DFT results

crystal & system & theory & remark & stable charge with the Fermi level at the VBM of GaN [e] & stable charge with the Fermi level at the CBM of GaN [e] \\
\hline
a Ga dangling bond (backed by three N) with added Cl near the interface of Al2SiO5 on GaN(0001) & 0.8 Å into the GaN from interface 1, the Ga face, (0001), of GaN against Al2SiO5 & HSE06 & one site in one model; shallow levels aren't counted; a lower structure may be missing; the passivant also bonds to other atoms; includes a wider rearrangement of the stack & 2 & 0.00 \\
a Ga vacancy near the interface of pseudomorphic Al0.5Ga0.5N on GaN(0001) & 6.0 Å into the Al0.5Ga0.5N from interface 2, the N face, (000-1), of GaN against Al0.5Ga0.5N, at a site bonded to 4 N & HSE06 & one site in one model; shallow levels aren't counted; a nearby site is lower; a lower state of another sort isn't counted; the defect moves or rebonds away from this site & 3 & -3 \\
Ga dangling bond (backed by three N) with added H near the interface of SiO2 on GaN(1-100) & at a depth of 0.6 Å in the GaN from interface 1 & r2SCAN & one site in one model; shallow levels aren't counted; a lower structure may be missing; the passivant doesn't stay bonded at the defect; the defect moves or rebonds away from this site & 2 & 0.00 \\
near-interface Si dangling bond with three N back-bonds at Si$_3$N$_4$ on both polar faces of GaN & 5.1 Å into amorphous Si$_3$N$_4$ from interface 2 (N face, (000$\bar{1}$), of GaN) & HISS & one site in one model; shallow levels aren't counted & 1 & -1 \\